Simulation summary

At the r2SCAN-D4//ωB97X-D3(BJ) level, the gas-phase dissociative ionization e⁻ + GaMe(NHMe) → GaMe + NHMe⁺ (rearranged) + 2 e⁻ (remark: not checked against measurements) shows a thermochemical reaction threshold ΔE(0 K) of 8.04 eV.

At the r2SCAN meta-GGA level, nitrogen incorporated in place of oxygen in a low-density amorphous InGaZnO4 network (mass density 4.75 g/cm³) (charge +1, as N bonded to an O, with O bonded to Zn at 2.03 Å, In at 2.11 Å, and N bonded to Ga at 1.90 Å, Zn at 1.95 Å, Zn at 1.98 Å) (remark: a learned potential made the glass) shows an O-N bond length of 1.574 Å, a highest harmonic wavenumber of the defect with the host atoms frozen of 722 cm⁻¹, a net Bader charge of that oxygen atom of -0.86 e and a net Bader charge of that nitrogen atom of -0.95 e.

At the ωB97M-V//ωB97X-D3(BJ) level, the gas-phase dissociative ionization e⁻ + GeEt2Cl2 → GeEt2Cl + Cl⁺ + 2 e⁻ (remark: not checked against measurements) shows a thermochemical reaction threshold ΔE(0 K) of 17.30 eV.

At the HSE06 at r2SCAN's lattice level, a substitutional Al impurity at the La site in hexagonal lanthana (P-3m1) (charge 0, C3 but nearly C3v symmetry, local vibrational mode: the highest of 3, 2-fold degenerate) (remark: its lab check passed, but had no case like this) shows a ν_harm of 676 cm⁻¹.